First-principles data

When TaVO5 (space group Pnma) is calculated with r2SCAN+D3(BJ), the formation energy per atom is -2.8 eV atom⁻¹.
We ran DFT (PBEsol) on a (110) film of SrCa2Al (around 8 Å in thickness, indices relative to the ordered structure's axes, outermost Ca exchanged for Sc) and found that its work function Φ is 3.1 eV.
We ran DFT (PBEsol) on Hf3AuGa3 (space group C2/m) and found that its electronic DOS in a window of about ±0.4 eV centered on the Fermi energy is 0.537 states/eV per atom.
We ran DFT (PBEsol) on a substitutional Bi impurity at the Hf site (BiHf) (site 1 of 3) in Hf3SnO8 (space group P2) (1/6 substitution) and found that its ΔE_sub is 8.0 eV.
We ran r2SCAN meta-GGA on neutral antisite Pt on the Ir sublattice (PtIr) (4-fold site) in Sr2Ir3PtGa4 (space group P-4m2) (relative to the pure elements, supercell of 30 atoms) and found that its defect formation enthalpy ΔHf is -0.6 eV.
We ran DD-r2SCANH on a neutral F interstitial (F_{i}) in KCdBiCl6 (space group P312) (27-atom host supercell) and found that its theoretical occupied-unoccupied gap is 4.152 eV, its total spin magnetic moment of the cell is 1 Bohr magnetons and its maximum atom-resolved spin moment is 0.419 Bohr magnetons.
We ran HSE06 hybrid DFT on a substitutional Cl impurity at the P site (ClP) in MgPt5P (space group P4/mmm) (1/4 substitution) and found that its electronic DOS in a window of about ±0.4 eV centered on the Fermi energy is 0.308 states/eV per atom.
We ran r2SCAN meta-GGA on LuSc5Hf2N8 (space group Immm) and found that its mean atomic volume is 12 Å^3/atom.